{"formula": "In2Ga2S5Se", "sg": "C2", "case": "(100) surface, 9.3 Å film", "xc": "HSE06", "remark": "doubtful: the cells may differ in a second way, such as a distortion that only some of them made, so their differences needn't come from the stated change", "conduction band minimum below the vacuum level [eV]": 4.24}
{"formula": "Hf2Se6Sn", "case": "Pb incorporated on the Sn sublattice (Pb_{Sn}) in a sheet, on 1 of 4 sublattice sites", "xc": "sX-LDA", "computed widest gap in the density of states around EF [eV]": 0.677, "computed E_gap (HOMO-LUMO) [eV]": 0.290}
{"formula": "Ge4NiPt5", "sg": "Amm2", "case": "neutral Pt vacancy defect (Vac_{Pt}) (site 1 of 3), 30-atom supercell", "xc": "r²SCAN", "average outward displacement of the defect's nearest neighbors [Å]": -0.048, "maximum displacement of a host atom from its unrelaxed position [Å]": 0.132}
{"formula": "Br6K3La", "sg": "R-3", "case": "Na incorporated on the K sublattice (Na_{K}) (site 1 of 2), on 1 of 12 sublattice sites", "xc": "vdW-DF3-opt2", "remark": "doubtful: it includes the strain energy of another functional's geometry", "substitution energy E_sub [eV]": 0.46}